Calculated properties

Q: What does M06-SX give for BaAgSeF in P4/nmm, No. 129 (+3% strain applied along the [100] axis)?
A: The calculated energy gap is 2.30 eV.

Q: What does r²SCAN+D3(BJ) give for Be2Zn4S2Te3Se in C2, No. 5?
A: The reciprocal of the direction-averaged inverse hole effective mass is 0.322 m_0.